formula; symmetry; method; result
Y-Ag-In compound YAg6In6; Immm; DFT-r2SCAN; "absorption of a small sphere in water (400 to 700 nm) 12 μm²/μm³; absorption of a small sphere in water (700 to 1350 nm) 3.6 μm²/μm³"
Nb3AsS3; P63/m; DFT-r2SCAN; bulk modulus 93 GPa